First-principles data

[HSE06-D3(BJ)//r2SCAN+rVV10] α-cristobalite SiO2(101) surface with 4.9 single silanol groups/nm², reaction Mg-O-H* + SiMe3(NMe2) → Mg-O-SiMe3* + HNMe2 (next cycle's ligand exchange; following O-H* + MgCp2 → O-Mg(C5H5)* + CpH and then O-Mg(C5H5)* + H2O → O-Mg(OH)* + CpH; the grafted Mg is bonded to two O and one OH of the surface), 1.63 nm² cell (remark: r2SCAN+rVV10 missed its lab check on barriers; a higher saddle may lie on the way; other bonds change too; the reference surface relaxed to a lower form; the saddle covers only part of the step; the starting fragment isn't quite the equation's): reverse barrier (from the adsorbed products) = 1.25 eV, overall barrier (largest rise from any state to a later one, desorption included) = 0.95 eV